At the rev-vdW-DF2//r2SCAN+rVV10 level, the etch step (*O)3SiF + NH3(g) → (*O)2SiF(NH2) + *OH (NH3 breaking the Si-O back bond) on α-cristobalite SiO2(101) with 4.9 single silanols per nm² (1.63 nm² cell) (remark: not checked against measurements) shows an energy of adsorption before reaction (negative = favourable) of -0.79 eV, an E_rxn (product minus isolated reactants) of 0.27 eV and a reaction energy at the most favourable site found (product relative to separated reactants) of 0.16 eV. At the PBE0-D3(BJ)//ωB97X-D3(BJ) level, the gas-phase dissociative electron attachment e⁻ + SiH3(tBu) → SiH2(tBu) + H⁻ (remark: not checked against measurements) shows a thermochemical threshold at 0 K of 3.14 eV. At the HISS level, Sb on N's site in beta-Si3N4 [P63/m] (on the N site with 3 Si neighbours at a mean 1.74 Å, net spin 0 μB at charge +2 and 1 μB at charge +1, in a metastable form at charge +2) (remark: it has rearranged away from the named sites; one charge is never the lowest (negative U); such barriers missed their lab check, and real ones can be far lower) shows a Marcus barrier for conduction-band electron capture by the +2 charge state of 1.62 eV, a classical hole capture barrier at charge +1 from the configuration coordinate diagram of 0.22 eV and a non-radiative hole-capture barrier by Marcus theory, starting from charge state +1 of 0.21 eV. According to optB88-vdW//r2SCAN+rVV10, the reaction O-H* + Hf(NO3)4 → O-Hf(NO3)3* + HNO3 on amorphous Al2O3 with 7.2 OH/nm² (slab cell with a surface area of 1.11 nm²) (remark: r2SCAN+rVV10 missed its lab check on barriers; one patch of a glass that a learned potential made; other bonds change too; the slab has a lower form) has a ΔE‡ relative to the separated reactants of -1.36 eV. At the ωB97M(2) with measured sublimation enthalpies level, the reaction Ru(acac)3(g) + 19/2 O3(g) → Ru(s) + 9 CO2(g) + 6 CO(g) + 21/2 H2O(g) (acac: acetylacetonate) (remark: the same calculation in ωB97M-V missed its lab check) shows a heat of reaction at 298 K (ΔH) of -75.05 eV. At the RPBE on rescaled rev-vdW-DF2 geometries level, Mo in place of one W atom in the top plane of the W(110) surface (remark: the same calculation in rev-vdW-DF2 missed its lab check on pure metals) shows an E_sub (Mo replacing W, solid Mo and W as references) of -0.18 eV and an impurity segregation energy, E(this site) − E(same site type 4.4 Å deep) of -0.15 eV. At the ωB97M-V/C-PCM//B3LYP-D4 level, the breaking of the Si-Ge bond in a cluster model of SiGe, Si(OH)3-GeH3, on reaction with HF2⁻ in the aqueous phase (3 added explicit waters, c(etchant) = 1 mol/L, along the associative path) (remark: this method missed its lab check) shows a ΔG(separated reactants → reactant complex) at 25 °C of 6.9 kJ/mol, a Gibbs energy of activation for TS1 measured from the separated reactants (Si-F formation and H transfer, 25 °C) of 43.0 kJ/mol, a Gibbs free energy of the first intermediate (adduct) relative to the separated reactants at 25 °C of 21.7 kJ/mol, a free energy of the second transition state (Si–Ge bond breaking and hydrogen transfer) with respect to the isolated reactants at 25 °C of 36.1 kJ/mol, a Gibbs free energy of the second intermediate (bond cleaved, new group on the central atom) relative to the separated reactants at 25 °C of 15.2 kJ/mol and a Gibbs energy ΔG of the post-reactive complex relative to the reactants at infinite separation (25 °C) of -102.1 kJ/mol. According to PBEsol on HSE06 geometries, Al on Si's site next to interstitial Cr in diamond cubic Si [Fd-3m] (charge +1, spin 2, about Cs symmetry, nucleus: Al with 4 Si at 2.36 to 2.55 Å and 1 Cr at 2.48 Å, part of the defect, 2.48 Å from the atom with the most spin) has an aluminum-27 nuclear quadrupole coupling eQV_zz/h of -17.1 MHz and an atomic spin population (Voronoi partitioning) of 0.038 electrons. At the B2GP-PLYP-D3(BJ)//ωB97X-D3(BJ) level, the gas-phase dissociative electron attachment e⁻ + Mn2(CO)10 → Mn(CO)5⁻ + Mn(CO)5 (remark: not checked against measurements) shows a thermochemical threshold at 0 K of -1.61 eV. According to PBE0-D4//rev-vdW-DF2, solid In(py)Br3 (molecular lattice, primitive orthorhombic, sp. gr. Pbca, Z = 8) (remark: the same calculation in rev-vdW-DF2 missed its lab check on differences between like compounds; melting and decomposition are ignored; this method overstates metal-organics' vapor pressures, on average over tenfold; the crystal's structure is less sure, from a coarse mesh; a very soft mode may overstate the entropy and pressure) has a decimal logarithm of the saturated vapour pressure in Pa at 25 °C of -4.6, a decimal logarithm of the saturated vapour pressure in Pa at 100 °C of -0.6, a decimal logarithm of the saturated vapour pressure in Pa at 150 °C of 1.3, a decimal logarithm of the saturated vapour pressure in Pa at 200 °C of 2.8 and a sublimation temperature at 1 Torr vapor pressure of 449 K. At the ωB97M-V//ωB97X-D3(BJ) level, the gas-phase dissociative electron attachment e⁻ + ScHCl2 → ScHCl⁻ + Cl (remark: not checked against measurements; spin-contaminated) shows a thermochemical threshold at 0 K of 4.16 eV. At the ωB97M(2)//PBE0-D3(BJ) level, the gas-phase reaction Si(NMe2)3(NEt2) → SiH(NMe2)3 + EtN=CHMe (remark: not checked against measurements) shows a reaction enthalpy change, ΔH_rxn (298 K) of 142.4 kJ/mol.